Calculated properties

Crystal & Symmetry & System & Functional & Remark & Result \\
\hline
Au4AgSn3 & Pmm2 & -2% uniaxial strain along [001] & optB88-vdW & doubtful: it relaxed to a cell whose proportions differ from the given one's by over 8% & volume per atom 23.2 A^3/atom \\
Sr$_3$Al$_2$S$_6$ & I4/mmm & - & GW (G₀W₀@r2SCAN) & - & theoretical VBM–CBM gap 1.25 eV \\